Calculated properties

Nb₃Si₅C₈ in P3m1
functional: DFT (LDA)
density of states within about 0.4 eV of the Fermi level: 0.350 states/eV per atom

Y2RhNiAl in Imm2, (100) surface, 6.2 Å film
functional: DFT (LDA)
remark: doubtful: it includes the strain energy of another functional's geometry
surface energy: 1.8 J/m2

Ti-Cu-Al-Ga compound Ti₂Cu₂Al₁₁Ga in P1, closely spaced impurity pair
functional: DFT-r2SCAN
density of states within about 0.4 eV of the Fermi level: 0.316 states/eV per atom

Mn2Ga2Se5 in P-3m1, sheet, 2 layers
functional: DFT-r2SCAN
remark: not the ground state; doubtful
spin polarisation near the Fermi level: 71.69 %

NaGeP in P6₃mc, neutral Ge on the P site (Ge_P), pure-element reservoirs, 24-atom supercell
functional: DFT-r2SCAN
remark: doubtful
formation energy: 1.3 eV

Rh-Ni-In compound Rh₂NiIn₃ in P3̄m1, (101̄0) face, 3.9 Å thick
functional: DFT-HSE06
remark: doubtful
density of states within about 0.2 eV of the Fermi level: 0.276 states/eV per atom

ZnGa2SnN4 in Pmm2, neutral N interstitial, 32-atom cell, from the pure elements
functional: DFT-HSE06
remark: doubtful: it includes the strain energy of another functional's geometry
formation energy: 4.0 eV

In₃GaSb₃As in Pm
functional: PET-MAD-S 1.6 (machine-learned potential)
formation energy: -0.2 eV/atom